First-principles data

Task: estimate the r2SCAN ΔSCF on r2SCAN+rVV10 geometries result for a P atom (bonded to 3 O and C) of intact adsorbed BuPO3H2 on amorphous Al2O3 surface at a coverage of 7.2 OH per nm² (coverage 0.45 × 10¹⁴ cm⁻²) (remark: not checked against measurements; one small patch, and a learned potential made the glass; the surface is metastable, as it has a lower form).
Answer: core-level P 2p3/2 binding-energy shift (relative to P bonded to 3 O and C in gaseous BuPO3H2) -0.06 eV, initial-state part of the P 2p3/2 shift (relative to P bonded to 3 O and C in gaseous BuPO3H2) 0.87 eV and final-state (screening) part of the P 2p3/2 shift (relative to P bonded to 3 O and C in gaseous BuPO3H2) -0.93 eV

Task: estimate the HSE06 ΔSCF on r2SCAN+rVV10 geometries result for a P atom (in Cl2P; bonded to 2 Cl, and to O of the surface) of reacted PCl3 (split into Cl2P (on Hf and O) and Cl (on Hf)) on hydroxylated monoclinic HfO2 (-111) facet with 2.3 terminal OH and 2.3 μ-OH groups per nm² (coverage 0.76 × 10¹⁴ cm⁻²) (remark: not checked against measurements; other products may be lower).
Answer: XPS chemical shift of P 2p3/2 vs. P bonded to 3 Cl in PCl3(g) -1.90 eV